Computed values

Calculations on Tl2Pd3S2 [R-3m] with r²SCAN yield a ρ_a(300 K) of 65 micro-ohm cm and an electrical resistivity along the c axis at 300 K of 70 micro-ohm cm.
With r²SCAN, we obtain for AgCd2GaO4 [I-42m] (at 300 K) a frequency at 50% cumulative lattice thermal conductivity of 64 cm-1 and a frequency at 90% cumulative lattice thermal conductivity of 215 cm-1.
Calculations on electrons in the conduction band of UY6O12 [R-3] with HSE06 + spin-orbit coupling (remark: The electrons are so heavy that they may hop rather than move in bands, which the calculation assumes) yield a thermopower S with 1e+18 carriers/cm³ at 600 K of -760 μV/K, a thermopower S with 1e+19 carriers/cm³ at 600 K of -562 μV/K, a thermopower S with 1e+20 carriers/cm³ at 600 K of -362 μV/K and a thermopower S with 1e+21 carriers/cm³ at 600 K of -153 μV/K.
With HSE06 + spin-orbit coupling, we obtain for In5S5Br [Pmn21] a 900 K thermoelectric power (TEP) without doping of -196 μV/K.
With r²SCAN+rVV10, we obtain for 2H-MoSe2 [P63/mmc] (for T = 300 K) a median phonon group velocity (heat-carrying modes, κ_max direction) of 2.6 km/s and a κ-weighted median phonon lifetime for transport along the most conductive direction of 29 ps.
Calculations on ordered CaSe0.75S0.25 [P2/c] (for T = 600 K) with r²SCAN+rVV10 yield a frequency at 50% cumulative lattice thermal conductivity for 100 nm grains of 79 cm-1 and a frequency at 90% cumulative lattice thermal conductivity for 100 nm grains of 136 cm-1.
Calculations on NiSi3P4 [I-42m] with r²SCAN yield an average on-site IFC (Ni) of 189 N/m, an average on-site IFC (Si) of 229 N/m and an average on-site IFC (P) of 235 N/m.
With HSE, we obtain for Y3AsS6 [Cmc21] a high-frequency dielectric constant of 6.18, a RI of 2.49, a birefringence of 0.104, a sub-bandgap reflectance of 0.182 and an α_el of 36.1 Å³ per formula unit.
With r²SCAN, we obtain for C4H14Cl2NO8Sm [P21] a powder SHG coefficient of 0.34 pm/V, a maximum SHG coefficient d for parallel pump and harmonic polarizations of 0.48 pm/V and a Miller's delta of 0.092 pm/V.
Calculations on electrons in the conduction band of P2TeSe6 [R3] with HSE06 + spin-orbit coupling yield a (PF/τ)_max (300 K) of 8.9 ×10¹⁰ W/(m K² s), a (PF/τ)_max (600 K) of 14 ×10¹⁰ W/(m K² s) and a (PF/τ)_max (900 K) of 17 ×10¹⁰ W/(m K² s).
Calculations on Ca2MgC3O9 [P31c] with r²SCAN yield an rms vibrational amplitude of calcium along a single axis at T = 298 K of 0.095 Å, an rms vibrational amplitude of magnesium along a single axis at T = 298 K of 0.087 Å, an rms vibrational amplitude of carbon along a single axis at T = 298 K of 0.089 Å and an rms vibrational amplitude of oxygen along a single axis at T = 298 K of 0.113 Å.
With r²SCAN, we obtain for WSrON2 [Pca21] (remark: signs depend on the cell's orientation) a SHG coefficient d31 of 25.1 pm/V, a SHG coefficient d33 of 20.0 pm/V and a SHG coefficient d32 of 19.9 pm/V.
With HSE06 + spin-orbit coupling, we obtain for electrons in the conduction band of K3YB2O6 [Pnnm] a (PF/τ)_max (300 K) of 3.2 ×10¹⁰ W/(m K² s), a (PF/τ)_max (600 K) of 8.9 ×10¹⁰ W/(m K² s) and a (PF/τ)_max (900 K) of 16 ×10¹⁰ W/(m K² s).
With r²SCAN+rVV10, we obtain for Ba3P4 [Fdd2] a vibrational contribution to the free energy at 50 K of 30 meV/atom, a vibrational contribution to the free energy at 100 K of 25 meV/atom, a vibrational contribution to the free energy at 200 K of 3 meV/atom, a vibrational contribution to the free energy at 298 K of -29 meV/atom, a vibrational contribution to the free energy at 600 K of -171 meV/atom and a vibrational contribution to the free energy at 1000 K of -419 meV/atom.
With r²SCAN+rVV10 and r²SCAN, we obtain for Ga2Te3 [I41md] a ν of the strongest IR band of 174 cm-1, an IR intensity of the most intense mode of 326 km/mol, a ΣI_IR of 673 km/mol and a max. polar LO freq. of 261 cm-1.
With r²SCAN, we obtain for ScPtP [Pnma] a N(E_F) including spin-orbit coupling of 0.05 per eV per atom and an atomization energy per atom with SOC of 5.52 eV per atom.
With HSE06 + spin-orbit coupling, we obtain for electrons in the conduction band of K2TeCl6 [P21/c] a thermopower S with 1e+18 carriers/cm³ at 900 K of -715 μV/K, a thermopower S with 1e+19 carriers/cm³ at 900 K of -517 μV/K, a thermopower S with 1e+20 carriers/cm³ at 900 K of -319 μV/K and a thermopower S with 1e+21 carriers/cm³ at 900 K of -124 μV/K.
Calculations on Rh2BaO6 [P-31m] with r²SCAN yield a mean vibrational wavenumber of the Ba sublattice of 82 cm-1, a mean vibrational wavenumber of the Rh sublattice of 255 cm-1 and a mean vibrational wavenumber of the O sublattice of 420 cm-1.
With HSE06 + spin-orbit coupling, we obtain for holes in CsAlO2 [Fd-3m] a thermopower S with 1e+18 carriers/cm³ at 900 K of 837 μV/K, a thermopower S with 1e+19 carriers/cm³ at 900 K of 638 μV/K, a thermopower S with 1e+20 carriers/cm³ at 900 K of 440 μV/K and a thermopower S with 1e+21 carriers/cm³ at 900 K of 241 μV/K.
With r²SCAN, we obtain for AlScCO [P63mc] (remark: signs depend on the cell's orientation) a lattice-mediated part of the Pockels coefficient r33 of 3.43 pm/V, a lattice-mediated part of the Pockels coefficient r51 of -0.67 pm/V and a lattice-mediated part of the Pockels coefficient r13 of 0.46 pm/V.
Calculations on 6H-perovskite Ru2ErBa3O9 with r²SCAN and HSE06 yield an ε_s of 23.6.
With r²SCAN, we obtain for PaBa2O4 [Pbam] an average on-site IFC (Ba) of 98 N/m, an average on-site IFC (Pa) of 360 N/m and an average on-site IFC (O) of 101 N/m.
Calculations on K2Pb2Ge2O7 [P-3] with r²SCAN yield a Fröhlich coupling constant α for electrons of 3.20, an electron polaron stabilization energy of 117 meV, a polaron mass for electrons of 1.2 m_0, a hole Fröhlich coupling constant of 8.21 and an average longitudinal optical (LO) phonon energy of 35 meV.
With HSE06 + spin-orbit coupling, we obtain for electrons in LiH2C5O4 [P-1] (remark: The electrons are so heavy that they may hop rather than move in bands, which the calculation assumes) a thermopower S with 1e+18 carriers/cm³ at 300 K of -720 μV/K, a thermopower S with 1e+19 carriers/cm³ at 300 K of -522 μV/K, a thermopower S with 1e+20 carriers/cm³ at 300 K of -324 μV/K and a thermopower S with 1e+21 carriers/cm³ at 300 K of -127 μV/K.